According to r2SCAN-D4//rev-vdW-DF2, solid Zr(C6H10NO2)2(OtBu)2 (C6H10NO2 has SMILES CC([O-])=CC(=O)N(C)C) (molecular solid, space group: C2/c, formula units per primitive cell: 2, packing: hypothetical, from the Ti analog) (remark: the same calculation in rev-vdW-DF2 missed its lab check on differences between like compounds) has a sublimation energy at 0 K without ZPE of 142.8 kJ mol⁻¹, a heat of sublimation at 298 K of 137.6 kJ mol⁻¹ and a dispersion component (D4) of the static energy of sublimation of 87.9 kJ mol⁻¹.

At the PBE0-D4//rev-vdW-DF2 level, the sublimation 1/2 Al2(C2H6NO)2(Et)4(s) → AlC6H16NO(g) (C2H6NO has SMILES NCC[O-]) (molecular crystal, space group P21/c, Z = 2 in the primitive cell) (remark: the same calculation in rev-vdW-DF2 missed its lab check on differences between like compounds) shows a sublimation energy at 0 K without ZPE of 146.4 kJ mol⁻¹ and a heat of sublimation at 298 K of 141.1 kJ mol⁻¹.

At the r2SCAN-D4//rev-vdW-DF2 level, solid Zn(tmeda)(C8H4F3O2S)2 (C8H4F3O2S has SMILES O=C(C=C([O-])C(F)(F)F)c1cccs1) (molecular crystal, space group P21/c, 4 formula units per primitive cell) (remark: the same calculation in rev-vdW-DF2 missed its lab check on differences between like compounds) shows a sublimation energy at 0 K without ZPE of 147.9 kJ mol⁻¹, a heat of sublimation at 298 K of 142.5 kJ mol⁻¹ and a dispersion component (D4) of the static energy of sublimation of 89.1 kJ mol⁻¹.

At the PBE0-D4//rev-vdW-DF2 level, solid Ru(C7H4BrO2)(acac)2 (C7H4BrO2 has SMILES O=c1ccc(Br)ccc1[O-]) (molecular crystal structure, sp. gr. P21, primitive cell containing 2 f.u.) (remark: the same calculation in rev-vdW-DF2 missed its lab check on differences between like compounds) shows a sublimation energy at 0 K without ZPE of 158.5 kJ mol⁻¹, a ΔH$_{sub}$(298 K) estimated as ΔE$_{static}$ − 2RT of 153.5 kJ mol⁻¹ and a dispersion component (D4) of the static energy of sublimation of 160.6 kJ mol⁻¹.

According to PBE0-D4//rev-vdW-DF2, solid Rh(C6H8)(C5H4Me) (C6H8 has SMILES C1=CCCC=C1) (molecular solid, space group: P21/c, formula units per primitive cell: 4, packing: hypothetical, from the Ir analog) (remark: the same calculation in rev-vdW-DF2 missed its lab check on differences between like compounds) has a sublimation energy at 0 K without ZPE of 92.0 kJ mol⁻¹, a ΔH$_{sub}$(298 K) estimated as ΔE$_{static}$ − 2RT of 87.0 kJ mol⁻¹ and a dispersion component (D4) of the static energy of sublimation of 101.8 kJ mol⁻¹.

According to r2SCAN-D4//rev-vdW-DF2, the sublimation Ga2(C8H15N2)2(Me)4(s) → Ga2(C8H15N2)2(Me)4(g) (C8H15N2 has SMILES CC(C)(C)N=C1CCC[N-]1) (molecular solid, space group: P21/c, formula units per primitive cell: 4, packing: hypothetical, from the Al analog) (remark: the same calculation in rev-vdW-DF2 missed its lab check on differences between like compounds) has a sublimation energy at 0 K without ZPE of 130.1 kJ mol⁻¹, a ΔH$_{sub}$(298 K) estimated as ΔE$_{static}$ − 2RT of 125.1 kJ mol⁻¹ and a dispersion component (D4) of the static energy of sublimation of 92.3 kJ mol⁻¹.

At the rev-vdW-DF2 level, solid Ru(C7H7O)(C5H5) (C7H7O has SMILES CC([O-])=C1C=CC=C1) (molecular crystal, space group P21/c, Z = 4 in the primitive cell) (remark: this method missed its lab check on differences between like compounds; this functional's sublimation energies depend on the pseudopotentials) shows a sublimation energy at 0 K without ZPE of 112.3 kJ mol⁻¹, a ΔH$_{sub}$(298 K) estimated as ΔE$_{static}$ − 2RT of 107.4 kJ mol⁻¹, an intermolecular cohesive energy (molecules fixed in their crystal conformation) of 116.7 kJ mol⁻¹ and a conformational energy change from the in-crystal to the relaxed gas-phase geometry of -4.4 kJ mol⁻¹.

At the rev-vdW-DF2 level, the sublimation 1/2 Cu2(C10H17N2)2(s) → CuC10H17N2(g) (C10H17N2 has SMILES CC1(C)CC2CC(C)(C)[N-]C2=N1) (crystalline molecular solid, Pbca phase, Z = 4 per primitive cell) (remark: this method missed its lab check on differences between like compounds; this functional's sublimation energies depend on the pseudopotentials) shows a sublimation energy at 0 K without ZPE of 347.0 kJ mol⁻¹ and a heat of sublimation at 298 K of 340.5 kJ mol⁻¹.

According to PBE0-D4//rev-vdW-DF2, solid-phase Mg(C$_{6}$H$_{13}$N)(C$_{5}$H$_{5}$)$_{2}$ (with C$_{6}$H$_{13}$N given by the SMILES NC$_{1}$CCCCC$_{1}$) (molecular crystal, space group P21/c, Z = 8 in the primitive cell) (remark: the same calculation in rev-vdW-DF2 missed its lab check on differences between like compounds; the molecule's bonding changes as it leaves the crystal) has a sublimation energy at 0 K without ZPE of 123.0 kJ mol⁻¹, a ΔH$_{sub}$(298 K) estimated as ΔE$_{static}$ − 2RT of 118.0 kJ mol⁻¹ and a dispersion component (D4) of the static energy of sublimation of 110.1 kJ mol⁻¹.

According to r2SCAN+rVV10//rev-vdW-DF2, solid Ti(C5Me5)(C7H15N2)(Me)2 (C7H15N2 has SMILES CCN=C[N-]C(C)(C)C) (molecular crystal, SG P21/c, 4 f.u./primitive cell, hypothetical packing from the Zr analog, disordered structure modeled as ordered) (remark: the same calculation in rev-vdW-DF2 missed its lab check on differences between like compounds) has a sublimation energy at 0 K without ZPE of 132.9 kJ mol⁻¹ and a ΔH$_{sub}$(298 K) estimated as ΔE$_{static}$ − 2RT of 127.9 kJ mol⁻¹.

According to r2SCAN+rVV10//rev-vdW-DF2, solid La(C8H17N2)3 (C8H17N2 has SMILES CC[N-]C(C)=NC(C)(C)C) (molecular crystal, space group P21/c, 4 formula units per primitive cell, hypothetical packing copied from the Gd analogue) (remark: the same calculation in rev-vdW-DF2 missed its lab check on differences between like compounds) has a sublimation energy at 0 K without ZPE of 162.9 kJ mol⁻¹ and a ΔH$_{sub}$(298 K) estimated as ΔE$_{static}$ − 2RT of 158.0 kJ mol⁻¹.

According to PBE0-D4//rev-vdW-DF2, solid Zr(C5Me5)(BH4)3 (molecular crystal, space group P$\bar{1}$, Z = 2 in the primitive cell) (remark: the same calculation in rev-vdW-DF2 missed its lab check on differences between like compounds) has a sublimation energy at 0 K without ZPE of 89.8 kJ mol⁻¹, a ΔH$_{sub}$(298 K) estimated as ΔE$_{static}$ − 2RT of 84.8 kJ mol⁻¹ and a dispersion component (D4) of the static energy of sublimation of 90.3 kJ mol⁻¹.